{"compound": "ordered Ga0.75Al0.25P", "space_group": "I-42m", "method": "HSE06", "complexity factor of the holes in HSE06": 2.2, "hole mass in HSE06, in the lightest direction [mₑ]": 0.55, "hole mass in HSE06, in the heaviest direction [mₑ]": 0.57, "least vertical distance from the holes' band to the next, near its edge, in HSE06 [eV]": 0.01, "assured complexity factor of the holes in HSE06": 2.2, "assured density-of-states mass of the holes in HSE06 [mₑ]": 0.96}
{"compound": "Cu2In2TeS3", "space_group": "C2", "method": "HSE06", "complexity factor of the holes in HSE06": 0.9, "hole mass in HSE06, in the lightest direction [mₑ]": 0.54, "hole mass in HSE06, in the heaviest direction [mₑ]": 1.51, "least vertical distance from the holes' band to the next, near its edge, in HSE06 [eV]": 0.05, "assured complexity factor of the holes in HSE06": 0.9, "assured density-of-states mass of the holes in HSE06 [mₑ]": 0.77}
{"compound": "AgCdAlTe3", "space_group": "Cm", "method": "HSE06", "complexity factor of the holes in HSE06": 1.6, "hole mass in HSE06, in the lightest direction [mₑ]": 0.17, "hole mass in HSE06, in the heaviest direction [mₑ]": 3.35, "least vertical distance from the holes' band to the next, near its edge, in HSE06 [eV]": 0.30, "assured complexity factor of the holes in HSE06": 1.6, "assured density-of-states mass of the holes in HSE06 [mₑ]": 0.55}
{"compound": "chalcopyrite cadmium tin phosphide", "method": "HSE06", "complexity factor of the holes in HSE06": 1.0, "hole mass in HSE06, in the lightest direction [mₑ]": 0.34, "hole mass in HSE06, in the heaviest direction [mₑ]": 0.51, "least vertical distance from the holes' band to the next, near its edge, in HSE06 [eV]": 0.06, "assured complexity factor of the holes in HSE06": 1.0, "assured density-of-states mass of the holes in HSE06 [mₑ]": 0.43}
{"compound": "Cu2HgSnTeSe3", "space_group": "Cm", "method": "HSE06", "complexity factor of the holes in HSE06": 0.9, "hole mass in HSE06, in the lightest direction [mₑ]": 0.33, "hole mass in HSE06, in the heaviest direction [mₑ]": 1.19, "least vertical distance from the holes' band to the next, near its edge, in HSE06 [eV]": 0.04, "assured complexity factor of the holes in HSE06": 0.9, "assured density-of-states mass of the holes in HSE06 [mₑ]": 0.48}
{"compound": "copper aluminum ditelluride (CuAlTe2)", "space_group": "I-42d", "method": "HSE06", "complexity factor of the holes in HSE06": 1.1, "hole mass in HSE06, in the lightest direction [mₑ]": 0.43, "hole mass in HSE06, in the heaviest direction [mₑ]": 0.53, "least vertical distance from the holes' band to the next, near its edge, in HSE06 [eV]": 0.01, "assured complexity factor of the holes in HSE06": 1.1, "assured density-of-states mass of the holes in HSE06 [mₑ]": 0.53}
{"compound": "zinc-blende boron phosphide", "space_group": "F-43m", "method": "HSE06", "complexity factor of the holes in HSE06": 3.1, "hole mass in HSE06, in the lightest direction [mₑ]": 0.43, "hole mass in HSE06, in the heaviest direction [mₑ]": 0.43, "least vertical distance from the holes' band to the next, near its edge, in HSE06 [eV]": 0.00, "assured complexity factor of the holes in HSE06": 3.1, "assured density-of-states mass of the holes in HSE06 [mₑ]": 0.91}
{"compound": "Cu2MgSnTe4", "space_group": "I-42m", "method": "HSE06", "complexity factor of the holes in HSE06": 1.7, "hole mass in HSE06, in the lightest direction [mₑ]": 0.46, "hole mass in HSE06, in the heaviest direction [mₑ]": 0.50, "least vertical distance from the holes' band to the next, near its edge, in HSE06 [eV]": 0.01, "assured complexity factor of the holes in HSE06": 1.7, "assured density-of-states mass of the holes in HSE06 [mₑ]": 0.68}
{"compound": "ordered GeTe0.875S0.125", "space_group": "R3m", "method": "HSE06", "complexity factor of the holes in HSE06": 6.5, "hole mass in HSE06, in the lightest direction [mₑ]": 0.27, "hole mass in HSE06, in the heaviest direction [mₑ]": 0.37, "least vertical distance from the holes' band to the next, near its edge, in HSE06 [eV]": 0.15, "assured complexity factor of the holes in HSE06": 2.1, "assured density-of-states mass of the holes in HSE06 [mₑ]": 0.65}
{"compound": "ZnBe2Te3", "space_group": "Cc", "method": "HSE06", "complexity factor of the holes in HSE06": 1.7, "hole mass in HSE06, in the lightest direction [mₑ]": 0.40, "hole mass in HSE06, in the heaviest direction [mₑ]": 0.45, "least vertical distance from the holes' band to the next, near its edge, in HSE06 [eV]": 0.01, "assured complexity factor of the holes in HSE06": 1.7, "assured density-of-states mass of the holes in HSE06 [mₑ]": 0.62}
{"compound": "Ag2HgSiTe3Se", "space_group": "Cm", "method": "HSE06", "complexity factor of the holes in HSE06": 1.3, "hole mass in HSE06, in the lightest direction [mₑ]": 0.16, "hole mass in HSE06, in the heaviest direction [mₑ]": 1.07, "least vertical distance from the holes' band to the next, near its edge, in HSE06 [eV]": 0.20, "assured complexity factor of the holes in HSE06": 1.3, "assured density-of-states mass of the holes in HSE06 [mₑ]": 0.35}
{"compound": "Ag2MgSnSeS3", "space_group": "Cm", "method": "HSE06", "complexity factor of the holes in HSE06": 2.1, "hole mass in HSE06, in the lightest direction [mₑ]": 0.37, "hole mass in HSE06, in the heaviest direction [mₑ]": 9.90, "least vertical distance from the holes' band to the next, near its edge, in HSE06 [eV]": 0.05, "assured complexity factor of the holes in HSE06": 2.1, "assured density-of-states mass of the holes in HSE06 [mₑ]": 1.37}
{"compound": "MgBeTe2", "space_group": "I-42d", "method": "HSE06", "complexity factor of the holes in HSE06": 1.1, "hole mass in HSE06, in the lightest direction [mₑ]": 0.58, "hole mass in HSE06, in the heaviest direction [mₑ]": 0.65, "least vertical distance from the holes' band to the next, near its edge, in HSE06 [eV]": 0.01, "assured complexity factor of the holes in HSE06": 1.1, "assured density-of-states mass of the holes in HSE06 [mₑ]": 0.68}
{"compound": "barium tritelluride (BaTe3)", "space_group": "P-421m", "method": "HSE06", "complexity factor of the holes in HSE06": 5.7, "hole mass in HSE06, in the lightest direction [mₑ]": 1.26, "hole mass in HSE06, in the heaviest direction [mₑ]": 1.49, "least vertical distance from the holes' band to the next, near its edge, in HSE06 [eV]": 0.04, "assured complexity factor of the holes in HSE06": 1.5, "assured density-of-states mass of the holes in HSE06 [mₑ]": 2.35}
{"compound": "zinc-blende gallium arsenide", "space_group": "F-43m", "method": "HSE06", "complexity factor of the holes in HSE06": 2.0, "hole mass in HSE06, in the lightest direction [mₑ]": 0.38, "hole mass in HSE06, in the heaviest direction [mₑ]": 0.38, "least vertical distance from the holes' band to the next, near its edge, in HSE06 [eV]": 0.00, "assured complexity factor of the holes in HSE06": 2.0, "assured density-of-states mass of the holes in HSE06 [mₑ]": 0.60}
{"compound": "stannite-type CuZn2GaS4", "method": "HSE06", "complexity factor of the holes in HSE06": 1.2, "hole mass in HSE06, in the lightest direction [mₑ]": 0.87, "hole mass in HSE06, in the heaviest direction [mₑ]": 1.01, "least vertical distance from the holes' band to the next, near its edge, in HSE06 [eV]": 0.04, "assured complexity factor of the holes in HSE06": 1.2, "assured density-of-states mass of the holes in HSE06 [mₑ]": 1.10}